LAK with a full core hole on r2SCAN geometries gives the O atom (of those within 4 Å) whose 1s level changes most at an O vacancy (charge +2) in amorphous gallium zinc oxide with an atomic Ga:Zn ratio of 2:1 (remark: such values missed their lab check; a learned potential made the glass; some sites include a lasting rearrangement of the glass) a scatter (1σ) of the centroid of the O K-edge absorption (over 34 sites) of 0.22 eV, a centroid of the O K-edge absorption (over 528 to 548 eV, with 1 eV broadening, calibrated to ZnO's measured peak, mean over the 14 sites where it's bonded to 2 Ga and 1 Zn) of 538.60 eV, a centroid of the O K-edge absorption (over 528 to 548 eV, with 1 eV broadening, calibrated to ZnO's measured peak, mean over the 3 sites where it's bonded to 2 Ga and 2 Zn) of 538.64 eV, a centroid of the O K-edge absorption (over 528 to 548 eV, with 1 eV broadening, calibrated to ZnO's measured peak, mean over the 9 sites where it's bonded to 3 Ga) of 538.73 eV, a centroid of the O K-edge absorption (over 528 to 548 eV, with 1 eV broadening, calibrated to ZnO's measured peak, mean over the 3 sites where it's bonded to 3 Ga and 1 Zn) of 538.79 eV and a centroid of the O K-edge absorption (over 528 to 548 eV, with 1 eV broadening, calibrated to ZnO's measured peak, mean over the 3 sites where it's bonded to 1 Ga and 3 Zn) of 538.38 eV.
r2SCAN with a full core hole predicts that a random O atom in amorphous indium zinc oxide with an atomic In:Zn ratio of 1:1 (free of defects) (remark: such values missed their lab check; a learned potential made the glass) has a scatter (1σ) of the centroid of the O K-edge absorption (over 56 sites) of 0.25 eV, a centroid of the O K-edge absorption (over 528 to 548 eV, with 1 eV broadening, calibrated to ZnO's measured peak, mean over the 3 sites where it's bonded to 2 In and 1 Zn) of 538.33 eV, a centroid of the O K-edge absorption (over 528 to 548 eV, with 1 eV broadening, calibrated to ZnO's measured peak, mean over the 20 sites where it's bonded to 2 In and 2 Zn) of 538.40 eV, a centroid of the O K-edge absorption (over 528 to 548 eV, with 1 eV broadening, calibrated to ZnO's measured peak, mean over the 13 sites where it's bonded to 3 In and 1 Zn) of 538.24 eV, a centroid of the O K-edge absorption (over 528 to 548 eV, with 1 eV broadening, calibrated to ZnO's measured peak, mean over the 6 sites where it's bonded to 4 In) of 538.06 eV and a centroid of the O K-edge absorption (over 528 to 548 eV, with 1 eV broadening, calibrated to ZnO's measured peak, mean over the 8 sites where it's bonded to 1 In and 3 Zn) of 538.40 eV.